Pd$_{3}$Fe$_{2}$Co (Cm) / MACE-MPA-0 (machine-learned potential) / formation energy: 0.0 eV/atom